DFT results

formula, symmetry, system, theory, remark, result, measured
Al6AgCuW4, C2/m, -, HSE06, -, compression modulus 159 GPa, -
In4CuAu, P4/mmm, under biaxial strain of -0.5% in the (110) plane, PET-MAD-S 1.6 (machine-learned potential), -, atomic volume 22.2 Å^3/atom, -
As2O2S, C2/c, -, PBE0, -, calculated E_g^dir 3.324 eV, -
ZrHf2Sc9, Immm, uniaxially strained by -2.25% along [010], TM, -, density of electronic states g(E) within roughly 0.4 eV on either side of the Fermi level 1.572 states/eV per atom, -
PtNiW2, Pmmm, -, HSE06, -, calculated band-gap energy 0.00 eV, -
Al2GaPAs2, I-4m2, under biaxial strain of +2.4% in the (001) plane, GFN1-xTB (tight binding), -, atomic volume 22.6 Å^3/atom, -
CuNiLaCa, Amm2, uniaxially strained by -3% along [001], PET-OMAD-S (machine-learned potential), doubtful: it relaxed to a cell whose proportions differ from the given one's by over 8%, atomic volume 21.8 Å^3/atom, -
2H delafossite copper(I) aluminate, -, uniaxially strained by -4.5% along [1-100], r2SCAN, -, lattice constant a 2.756 Å; c-axis length 11.37 Å; D_calc 5.290 g/cm³; nearest-neighbor distance averaged over all atoms 1.856 Å; smallest first-neighbour distance of aluminum 1.853 Å; maximum first-shell bond length around aluminum 1.903 Å, "unstrained CuAlO2 (delafossite, 2H, P63/mmc): a = 2.863, c = 11.314 Å; unstrained CuAlO2 (rhombohedral, R-3m): density 5.104 g/cm³ (X-ray)"
cadmium germanium nitride (CdGeN2), I-42d, under biaxial strain of +0.8% in the (001) plane, DD-r2SCANH, -, calculated E_g^dir 2.094 eV, -
LuSbBr6, C2, -, HSEsol, -, calculated E_g^dir 3.904 eV, -
SnLaAl, P4/nmm, -, PBEsol, -, density of electronic states g(E) within roughly 0.2 eV on either side of the Fermi level 0.661 states/eV per atom; VRH shear modulus G 18.78 GPa; modulus of elasticity (Hill average) 51.08 GPa; c11 71.76 GPa; c12 46.62 GPa; c13 56.89 GPa, -
Na2TlInF6, R3, +4.5% shear strain between [0001] and [11-20], SevenNet-0 (machine-learned potential), -, strain energy per atom 1.223 meV per atom; shear stress τ 0.505 GPa, -
wurtzite zinc(II) oxide, -, "under biaxial strain of +1.6% in the (10-10) plane, other dimensions fixed", PET-MAD-S 1.6 (machine-learned potential), -, strain energy per atom 5.948 meV per atom; average in-plane stress (tensile positive) 4.901 GPa, -
BiPbO2F, P2_1/m, uniaxially strained by -0.75% along [001], HSE06, -, calculated band-gap energy 3.26 eV, -
Ca6S5Se, C2/m, uniaxially strained by -1% along [100], r2SCAN, -, lowest optical phonon frequency at Γ (imaginary shown as negative) 129.4 cm-1; average ε_∞ 4.684; directionally averaged long-wavelength refractive index 2.164, -
Al2TeSe4, I4/m, at 1 GPa, PBEsol, -, atomic volume 24.1 Å^3/atom, -